First-principles data

When a C atom (in a molecule with no bond to the surface; bonded to H and 2 N; C-N 1.33 to 1.35 Å) of intact adsorbed 1,2,4-triazole on hydroxylated α-Al2O3(0001), with 15.3 bridging OH per nm² (coverage 0.73 per nm²) is calculated with r2SCAN+rVV10, the d(C–H) is 1.08 Å and the height h above the top non-H atom of the adsorbate-free slab is 3.9 Å. When a C atom (in CHCoO2; bonded to H, 2 O and Co) of the adsorbed product of the step O-Co(C5H5)* + HCOOH → O-Co(O2CH)* + CpH (earlier: CoCp2 binds at O-H and loses Cp as CpH) on α-cristobalite SiO2(101) with 4.9 single silanols per nm² (coverage 0.61 per nm²) is calculated with r2SCAN+rVV10 (remark: the product may have lower forms), the d(C–H) is 1.10 Å, the smallest bonded C–O distance is 1.25 Å, the d_max(C–O) is 1.27 Å, the d(C–Co) is 2.37 Å and the height h above the top non-H atom of the adsorbate-free slab is 2.6 Å. We ran r2SCAN+rVV10 on a C atom (bonded to H, O and 2 C; one of 4 alike) of intact adsorbed Ti(OiPr)4 on bare NiSi(010), in the setting Pnma, whose b is the shortest axis (coverage 0.44 per nm²) (remark: the thin slab distorts; the surface is metastable, as it has a lower form; partly dissociated, with a bond stretched by over 18%) and found that its d(C–H) is 1.10 Å, its d(C–O) is 1.47 Å, its C-C bond distance is 1.51 Å and its height h above the top non-H atom of the adsorbate-free slab is 2.5 Å. When a C atom (bonded to H and 2 C, and to Pt of the surface) of intact adsorbed hexafluoroacetylacetone (enol) on pristine Pt(111) (coverage 0.94 × 10¹⁴ cm⁻²) is calculated with r2SCAN+rVV10, the d(C–H) is 1.09 Å, the shortest C–C bond length is 1.43 Å, the maximum C–C bond length is 1.49 Å, the interatomic distance of the C-Pt bond (adsorbate to substrate) is 2.16 Å and the height h above the top non-H atom of the adsorbate-free slab is 2.2 Å. When a C atom (in C8H23N2Si; bonded to 3 H and C; one of 4 alike) of reacted SiH2(NEt2)2 (turned into C8H23N2Si (with H from the slab, on Ga and O)) on amorphous InGaZnO4 with 6.9 OH per nm² (coverage 0.43 per nm²) is calculated with r2SCAN+rVV10 (remark: one small patch, and a learned potential made the glass; the surface is metastable, as it has a lower form; other products may be lower), the d(C–H) is 1.09 Å, the C-C bond distance is 1.52 Å and the height h above the top non-H atom of the adsorbate-free slab is 1.5 Å. We ran r2SCAN+rVV10 on a C atom (in C2H5; bonded to 3 H and C) of reacted ZnEt2 (split into C2H6OZn (with OH from the slab, on O) and C2H5 (on Ge)) on dimerized Ge(100) (2×1) fully covered by OH/H pairs, one per dimer, with the OH groups in line along one side of the row (coverage 0.78 × 10¹⁴ cm⁻²) (remark: other products may be lower) and found that its d(C–H) is 1.09 Å, its C-C bond distance is 1.52 Å and its height h above the top non-H atom of the adsorbate-free slab is 1.3 Å. When a C atom (bonded to H and 2 C; one of 5 alike) of intact adsorbed aniline on hydroxylated hexagonal La2O3(0001), with 10.0 OH per nm² (coverage 0.83 per nm²) is calculated with r2SCAN+rVV10 (remark: one of several forms of this termination; the surface is metastable, as it has a lower form; a bond of the surface opens), the d(C–H) is 1.09 Å, the shortest C–C bond length is 1.39 Å, the maximum C–C bond length is 1.40 Å and the height h above the top non-H atom of the adsorbate-free slab is 2.1 Å. We ran r2SCAN+rVV10 on a C atom (bonded to H, O and 2 C) of intact adsorbed AlMe2(OiPr) on β-Si3N4 (0001) facet functionalized with OH at 6.0/nm² and NH at 6.0/nm² (coverage 0.67 × 10¹⁴ cm⁻²) (remark: the surface is metastable, as it has a lower form) and found that its d(C–H) is 1.10 Å, its d(C–O) is 1.45 Å, its C-C bond distance is 1.52 Å and its height h above the top non-H atom of the adsorbate-free slab is 2.6 Å. When a C atom (in C4H8O; bonded to 3 H and C) of reacted butanal (turned into C4H9O2 (with OH from the slab, on Ti)) on hydroxylated anatase TiO2(001), with 4.7 terminal OH per nm² (coverage 0.78 per nm²) is calculated with r2SCAN+rVV10 (remark: the real surface's full reconstruction is left out; other products may be lower), the d(C–H) is 1.09 Å, the C-C bond distance is 1.52 Å and the height h above the top non-H atom of the adsorbate-free slab is 2.4 Å. When a C atom (in C12H29N3Ta; bonded to 3 H and C; C-C 1.52 Å; one of 6 alike) of reacted Ta(NtBu)(NEt2)3 (split into C12H29N3Ta (on O and Zr) and C4H10N (on Zr)) on clean monoclinic ZrO2(-111) surface (coverage 0.56 × 10¹⁴ cm⁻²) is calculated with r2SCAN+rVV10 (remark: other products may be lower), the d(C–H) is 1.09 Å and the height h above the top non-H atom of the adsorbate-free slab is 3.0 Å.